DFT results

TaNbGe4 in C2/m, no. 12; r²SCAN; lattice parameter a: 9.134 angstrom; cell length b: 3.379 angstrom; unit-cell edge length c: 6.771 angstrom; density: 9.657 g/cc; average nearest-neighbor distance: 2.765 angstrom; lattice parameter β (conventional cell): 111.8 degrees